First-principles data

compound	symmetry	case	theory	result
ZrNb₉	P4/mmm	-	SevenNet-l3i5 (machine-learned potential)	single-crystal elastic constant C11 204.0 GPa; single-crystal elastic constant C12 138.3 GPa; single-crystal elastic constant C13 139.2 GPa; single-crystal elastic constant C33 195.7 GPa; single-crystal elastic constant C44 -6.21 GPa
MgZn2Hg2Te5	Cm	-	r2SCAN	theoretical density 6.159 g cm⁻³; mean nearest-neighbour distance 2.701 Å; a 14.91 Å; lattice constant b 4.494 Å; c lattice constant 11.03 Å; angle between the a and c axes of the conventional cell 119.4 degrees
C₁₂H₁₂N₂Te₂	P1̄	-	r2SCAN+rVV10	calculated electronic band gap 1.54 eV
MgZnSe2	R3m	+0.8% biaxial strain in the (10-10) plane	LDA	electron effective mass m* 0.12 m_e